DFT results

When Mg11Rh4In9 (space group Cmmm) is calculated with r2SCAN, the magnetic moment is 0.00 μB/atom.

When CaLaAlO₄ (space group #107) is calculated with HSE06, the magnetic moment is 0.00 μB/atom.

We ran r2SCAN on CaAgP (space group #189) and found that its magnetic moment is 0.00 μB/atom.

When Pd₂Al₅ (space group #15) is calculated with r2SCAN, the magnetic moment is 0.00 μB/atom.

When LaAsP₄ (space group #11) is calculated with r2SCAN+rVV10, the magnetic moment is 0.00 μB/atom.

When Hf2ZrN2 (space group R-3m) is calculated with r2SCAN+rVV10, the magnetic moment is 0.00 μB/atom.

When calcite-type AlBO₃ is calculated with r2SCAN+rVV10, the magnetic moment is 0.00 μB/atom.

When SrSn₂Br₆ (space group #12) is calculated with rev-vdW-DF2, the magnetic moment is 0.00 μB/atom.

When MnRu6Si5 (space group Cmmm) is calculated with r2SCAN, the magnetic moment is 0.00 μB/atom.

When InGa₂N₃ (space group #186) is calculated with r2SCAN, the magnetic moment is 0.00 μB/atom.

We ran r2SCAN+rVV10 on TmCuSe2 (space group P3m1) (remark: 4f moments left out) and found that its magnetic moment is 0.00 μB/atom.

When Bi5CoFe4O15 (space group R3c) is calculated with r2SCAN, the magnetic moment is 0.00 μB/atom.

We ran r2SCAN on Th5Pb3 (space group P63/mcm) and found that its magnetic moment is 0.00 μB/atom.

When Co₃Pd₄ (space group #12) is calculated with r2SCAN, the magnetic moment is 1.07 μB/atom.

We ran r2SCAN on Zr₂ZnGa₂ (space group #127) and found that its magnetic moment is 0.00 μB/atom.

We ran r2SCAN+rVV10 on HgGeS (space group Pmmn) and found that its magnetic moment is 0.00 μB/atom.